Computed values

CaHOF (R3m), +1.6% biaxial strain in the (0001) plane, other dimensions held; DFT (r2SCAN); wavenumber of the lowest-lying optical phonon at the Brillouin zone centre (negative if imaginary): 233.7 cm-1; relative permittivity ε_r (electronic contribution, averaged over directions): 2.151; isotropically averaged refractive index n(λ → ∞): 1.466; double refraction (n_e − n_o): -0.059
Cs2SbO3F (I4mm); SevenNet-0 (machine-learned potential); wavenumber of the lowest-lying optical phonon at the Brillouin zone centre (negative if imaginary): 62.10 cm-1
Sc4Zr2Cr2ON (I4/mmm); PET-OMat-S (machine-learned potential); wavenumber of the lowest-lying optical phonon at the Brillouin zone centre (negative if imaginary): -52.03 cm-1
ZrCuSi2 (P4/nmm), same cell size and shape as ZrCuGe2; DFT (PBEsol); wavenumber of the lowest-lying optical phonon at the Brillouin zone centre (negative if imaginary): 130.8 cm-1
K2HgSiSe4 (I-42m); PET-MAD-S 1.6 (machine-learned potential); wavenumber of the lowest-lying optical phonon at the Brillouin zone centre (negative if imaginary): 32.00 cm-1
InHgBi2As2 (Pm); DFT (PBEsol); wavenumber of the lowest-lying optical phonon at the Brillouin zone centre (negative if imaginary): 34.49 cm-1
ZrTaW2Ge2 (P4mm), same cell size and shape as ZrTaV2Ge2; DFT (r2SCAN); wavenumber of the lowest-lying optical phonon at the Brillouin zone centre (negative if imaginary): 98.66 cm-1
VTaGe4 (C2/m), pressure: 5 GPa; PET-MAD-S 1.6 (machine-learned potential); wavenumber of the lowest-lying optical phonon at the Brillouin zone centre (negative if imaginary): 133.0 cm-1
HgZn4STe4 (R3m), -0.5% uniaxial strain along [1-100]; DFT (PBEsol); wavenumber of the lowest-lying optical phonon at the Brillouin zone centre (negative if imaginary): 19.42 cm-1
Y2HfTi3Ir4 (C222), +1.6% uniaxial strain along [100], other dimensions held; DFT (PBEsol); wavenumber of the lowest-lying optical phonon at the Brillouin zone centre (negative if imaginary): 62.12 cm-1
Cd2Zn4S5Se (R3m); Stillinger-Weber (force field); wavenumber of the lowest-lying optical phonon at the Brillouin zone centre (negative if imaginary): 42.75 cm-1
Cu3AuSn2 (P-3m1); PET-OMat-S (machine-learned potential); wavenumber of the lowest-lying optical phonon at the Brillouin zone centre (negative if imaginary): 23.17 cm-1
PbGe4C (P3m1); DFT (r2SCAN); wavenumber of the lowest-lying optical phonon at the Brillouin zone centre (negative if imaginary): 30.55 cm-1
Cu5In (C2/m), -1.5% biaxial strain in the (001) plane; PET-OMat-S (machine-learned potential); wavenumber of the lowest-lying optical phonon at the Brillouin zone centre (negative if imaginary): 71.07 cm-1
Rb2TeSOF4 (Cm); DFT (r2SCAN); wavenumber of the lowest-lying optical phonon at the Brillouin zone centre (negative if imaginary): 51.70 cm-1; relative permittivity ε_r (electronic contribution, averaged over directions): 2.497; isotropically averaged refractive index n(λ → ∞): 1.580
hafnium indium carbide (Hf2InC) (R3m); PET-OMAD-S (machine-learned potential); wavenumber of the lowest-lying optical phonon at the Brillouin zone centre (negative if imaginary): 72.67 cm-1
Ge4SSe2Te (Cmmm); DFT (PBEsol); wavenumber of the lowest-lying optical phonon at the Brillouin zone centre (negative if imaginary): -88.69 cm-1
BiNbO4 (Cmc21), +1.5% uniaxial strain along [010]; DFT (PBEsol); wavenumber of the lowest-lying optical phonon at the Brillouin zone centre (negative if imaginary): -76.08 cm-1; relative permittivity ε_r (electronic contribution, averaged over directions): 6.549; isotropically averaged refractive index n(λ → ∞): 2.559
MgGa2GeN4 (I-42m); PET-OMat-S (machine-learned potential); wavenumber of the lowest-lying optical phonon at the Brillouin zone centre (negative if imaginary): 196.6 cm-1
ScY2AlN4 (P2/m); MACE-MPA-0 (machine-learned potential); wavenumber of the lowest-lying optical phonon at the Brillouin zone centre (negative if imaginary): -86.01 cm-1
Zn2In (Cmcm); HSE12; wavenumber of the lowest-lying optical phonon at the Brillouin zone centre (negative if imaginary): 32.47 cm-1
Zn2HfO4 (Pbam); DFT (r2SCAN); wavenumber of the lowest-lying optical phonon at the Brillouin zone centre (negative if imaginary): 47.12 cm-1; directionally averaged lattice thermal conductivity κ_L at 300 K: 8.794 W/(m K); Tr(κ_L)/3 at 300 K with zero isotopic mass variance: 8.896 W/(m K)
Mg2Er (Fd-3m); SevenNet-l3i5 (machine-learned potential); wavenumber of the lowest-lying optical phonon at the Brillouin zone centre (negative if imaginary): 62.54 cm-1
LuGaCO (R-3m); SevenNet-l3i5+D3(BJ) (machine-learned potential); wavenumber of the lowest-lying optical phonon at the Brillouin zone centre (negative if imaginary): 65.76 cm-1